DFT results

Task: estimate the BLYP result for InAu₈ [C2/m].
Answer: density of states within about 0.4 eV of the Fermi energy 0.292 states/eV per atom

Task: estimate the PBEsol result for Ba₂Sb₂As₃P [P1].
Answer: computed E_g 0.00 eV

Task: estimate the SCAN+rVV10 result for MgAs₂P₂ [P2₁/c].
Answer: onset of the high-absorption region (α ≥ 10/μm) 2.114 eV, 589 nm reflectivity 34.12 %, refractive index n (λ = 589 nm) 3.748, extinction coefficient k at 589 nm 0.462, refractive index n (λ = 193 nm) 1.860 and extinction coefficient k at 193 nm 2.656

Task: estimate the MACE-MPA-0 (machine-learned potential) result for NiPd₂Co₄ [R3m].
Answer: volume per atom 12.4 Å³ per atom

Task: estimate the PBEsol result for NiCu₂O₃(010) surface [Pmmn] (14.0 Å slab) (remark: not the ground state).
Answer: computed E_g 0.00 eV

Q: What does PBEsol give for the (11-20) surface of La2NiTiO6 [R-3] (8.3 Å film) (remark: not the ground state)?
A: The ionization energy is 4.69 eV.

Q: What does optB88-vdW give for a neutral vacancy on the antimony sublattice (5-fold site) in RhIrLaSb₂ [P4/nmm] (supercell size: 30 atoms, reference: pure elements) (remark: doubtful: it includes the strain energy of another functional's geometry)?
A: The energy of formation is 2.93 eV.

Q: What does LDA give for CuTlF₃(100) surface [I4/mcm] (11.9 Å slab)?
A: The work function Φ is 6.66 eV.

Task: estimate the HSE06 result for GaIrV [P6̄2m].
Answer: density of states within about 0.2 eV of the Fermi energy 0.316 states/eV per atom

Q: What does HISS give for a free-standing 2D crystal of TiHf₃S₄Se₄?
A: The ionization energy is 6.64 eV.

Task: estimate the AM05 result for a palladium substitutional on ruthenium in RuTa₃ [Pm3̄n] (1/8 substitution).
Answer: density of states within about 0.4 eV of the Fermi energy 0.629 states/eV per atom

Q: What does rVV10 give for neutral interstitial niobium in Nb₂NiS₆ [C2/m] (supercell size: 27 atoms, reference: pure elements)?
A: The energy of formation is -0.81 eV.

Task: estimate the TM result for NbTa₇N₆ [C2/m] (remark: doubtful: it includes the strain energy of another functional's geometry).
Answer: ΔE_f -1.02 eV atom⁻¹

Task: estimate the LDA result for AlRu₃Sc₂(010) surface [Cmmm] (19.7 Å slab) (remark: doubtful: it includes the strain energy of another functional's geometry).
Answer: E_surf 2.34 J m⁻²

Task: estimate the BEEF-vdW result for CsYZnTe3 [Cmcm].
Answer: computed largest gap near E_F 1.485 eV and computed energy separation between the highest filled and lowest empty states 1.485 eV

Task: estimate the PBEsol result for Pb₇F₁₂Br₂ [P6̄].
Answer: computed largest gap near E_F 3.983 eV and computed energy separation between the highest filled and lowest empty states 3.983 eV

Q: What does HSE06 give for a titanium substitutional on vanadium in Rh₅VMg₂B₂ [P4/mbm] (1/4 substitution) (remark: doubtful)?
A: The substitution energy is -1.07 eV.

Task: estimate the HSE06 result for neutral cobalt on the ruthenium site (next to 3 Co and 9 Ru) in CoRu₃ [P6̄m2] (Co-rich environment, 36 atoms per supercell) (remark: doubtful: it includes the strain energy of another functional's geometry).
Answer: energy of formation -1.40 eV

Q: What does LDA give for InBa₂(010) surface [Pnma] (5.8 Å slab) (remark: doubtful: it includes the strain energy of another functional's geometry)?
A: The E_surf is 0.38 J m⁻².

Q: What does BEEF-vdW give for GaAl₁₉Mn₆ [Cm]?
A: The density of states within about 0.4 eV of the Fermi energy is 0.510 states/eV per atom, the spin polarization ratio near the Fermi energy is 1.97 % and the highest spin magnetic moment among all atomic sites is 1.469 μB.

Q: What does HSE06 give for Ru₂YCP(100) surface [Cmcm] (7.5 Å slab)?
A: The work function Φ is 4.04 eV.

Task: estimate the rVV10 result for an antimony substitutional on tin (site 3 of 3) in Sn₅Te₇ [P3̄m1] (dopant: Sb, 5%).
Answer: density of states within about 0.4 eV of the Fermi energy 0.601 states/eV per atom

Task: estimate the HSE06+D3(BJ) result for an iridium substitutional on selenium (site 2 of 2) in gallium selenide (GaSe) [P6̄m2] (dopant: Ir, 25%) (remark: doubtful).
Answer: highest spin magnetic moment among all atomic sites 0.829 μB

Q: What does r2SCAN+SOC give for a sulfur substitutional on arsenic in Pb₂AsI [R3m] (1/7 substitution) (remark: doubtful: it includes the strain energy of another functional's geometry)?
A: The substitution energy is -0.57 eV.

Q: What does LDA give for the neutral boron interstitial in Pd₁₂Ti₃Y [P4/mmm] (calculated in a cell of 32 atoms)?
A: The density of states within about 0.4 eV of the Fermi energy is 0.930 states/eV per atom.

Q: What does HSE06 give for a molybdenum substitutional on titanium in PdTiSi [Pnma] (dopant: Mo, 25%)?
A: The computed energy separation between the highest filled and lowest empty states is 0.000 eV.

Task: estimate the r2SCAN result for an aluminum substitutional on nickel in ZnNi₄U [F4̄3m] (1/16 substitution).
Answer: unit-cell edge length a 6.826 Å, ⟨d⟩ from the doped site to its 6 NNs 2.383 Å and relative change in volume per atom 1.521 %

Task: estimate the r2SCAN result for BiInAg [Immm].
Answer: ΔE_f 0.07 eV atom⁻¹

Q: What does PBEsol give for Cu₄Pt₅Co(101) surface [P4/mmm] (10.8 Å slab) (remark: doubtful: the cells may differ in a second way, such as a distortion that only some of them made, so their differences needn't come from the stated change)?
A: The density of states within about 0.2 eV of the Fermi energy is 0.965 states/eV per atom, the spin polarization ratio near the Fermi energy is -20.44 % and the highest spin magnetic moment among all atomic sites is 2.034 μB.

Task: estimate the HSE06 result for the (0001) surface of RuPt2Al4 [R-3m] (13.7 Å film).
Answer: computed E_g 0.00 eV

Task: estimate the vdW-DF-C09 result for a free-standing 2D crystal of TaHf₂S₃Se₃.
Answer: density of states within about 0.4 eV of the Fermi energy 0.374 states/eV per atom

Task: estimate the PBEsol result for Co substituting for Ni in marcasite-type NiSe2 [Pnnm] (1 in 8).
Answer: substitution energy -0.25 eV